Calculated properties

Q: What does r2SCAN give for Mg2 N3 Sb1 in C2/m, monoclinic?
A: The formation energy per atom is -0.5 eV atom⁻¹.

Task: estimate the r2SCANh result for O6 Sn1 Ti2 in P-31m, trigonal.
Answer: formation energy per atom -2.8 eV atom⁻¹

Q: What does r2SCAN give for B2 Ni5 Zr1 in Immm, orthorhombic?
A: The formation energy per atom is -0.5 eV atom⁻¹.

Q: What does r2SCAN give for Ba5Bi2O2 in Ima2?
A: The formation energy per atom is -1.9 eV atom⁻¹.

Task: estimate the r2SCAN+U result for CuZn2(AsO4)2 in P-1.
Answer: formation energy per atom -1.5 eV atom⁻¹

Q: What does r2SCAN give for spinel cadmium indate?
A: The formation energy per atom is -1.7 eV atom⁻¹.

Task: estimate the r2SCAN+rVV10 result for Ca2 N8 Si5 in Cc, monoclinic.
Answer: formation energy per atom -1.5 eV atom⁻¹

Task: estimate the PBE0 result for ordered Sr0.8Ca0.2O in R-3m, rhombohedral.
Answer: formation energy per atom -2.8 eV atom⁻¹

Task: estimate the HSE06 result for AgTaWO6 in R3.
Answer: formation energy per atom -2.1 eV atom⁻¹

Task: estimate the r2SCAN+rVV10 result for Ag2CuSbTe4 in I-42m.
Answer: formation energy per atom 0.0 eV atom⁻¹

Q: What does r2SCAN give for Fe1 Hf1 Si1 in Pnma, orthorhombic?
A: The formation energy per atom is -0.7 eV atom⁻¹.

Task: estimate the r2SCAN+U+rVV10 result for Ca1 F6 Ni1 in R-3, rhombohedral.
Answer: formation energy per atom -2.6 eV atom⁻¹

Task: estimate the rev-vdW-DF2 result for Ba3 Cu3 Si2 in R-3m, rhombohedral.
Answer: formation energy per atom -0.3 eV atom⁻¹

Q: What does r2SCAN give for Lu1 Ru2 Si2 in I4/mmm, tetragonal?
A: The formation energy per atom is -0.9 eV atom⁻¹.

Q: What does r2SCAN give for Γ-Fe4Zn9?
A: The formation energy per atom is 0.0 eV atom⁻¹.

Task: estimate the HSEsol result for Cs1 Er1 Te2 in P63/mmc, hexagonal.
Answer: formation energy per atom -1.6 eV atom⁻¹

Task: estimate the r2SCAN result for Ag1 Bi3 in Imm2, orthorhombic.
Answer: formation energy per atom 0.2 eV atom⁻¹

Q: What does r2SCAN give for Pt5Se4 in P21/c?
A: The formation energy per atom is -0.4 eV atom⁻¹.
In the lab, it shows a formation enthalpy of -265.4 kJ/mol (298 K).

Q: What does r2SCAN+rVV10 give for CsMgI3 in P63/mmc?
A: The formation energy per atom is -1.5 eV atom⁻¹.

Task: estimate the HSE06 result for KLi2P in P6/mmm.
Answer: formation energy per atom -0.6 eV atom⁻¹

Task: estimate the r2SCAN result for Fe2 Pt1 in I4/mmm, tetragonal.
Answer: formation energy per atom -0.2 eV atom⁻¹

Q: What does PBEsol give for Ni3 Rh5 in Cmmm, orthorhombic?
A: The formation energy per atom is 0.1 eV atom⁻¹.

Task: estimate the r2SCAN+rVV10 result for Al5Se8 in F-43m.
Answer: formation energy per atom -0.9 eV atom⁻¹

Q: What does r2SCAN give for B4 Fe2 Mn1 in Immm, orthorhombic?
A: The formation energy per atom is -0.3 eV atom⁻¹.